O2 Pb1 Zr3 (Pc) | r2SCAN+rVV10 | average volume per atom 17.2 Å³/atom
MnZn2Ga2P4 (R3m) | r2SCAN+rVV10 | average volume per atom 18.8 Å³/atom